[r2SCAN] monoclinic calcium pentahydridoaluminate in P2₁/c, at T = 600 K: intragranular κ_lat along the a axis (grain size 100 nm) = 2.5 W m-1 K-1, lattice thermal conductivity along the b axis within a single 100 nm grain = 2.4 W m-1 K-1, κL along c in a single 100 nm grain = 2.8 W m-1 K-1
[r2SCAN] monoclinic IrSiS in P2₁/c, at T = 600 K: intragranular κ_lat along the a axis (grain size 100 nm) = 6.0 W m-1 K-1, lattice thermal conductivity along the b axis within a single 100 nm grain = 8.3 W m-1 K-1, κL along c in a single 100 nm grain = 7.0 W m-1 K-1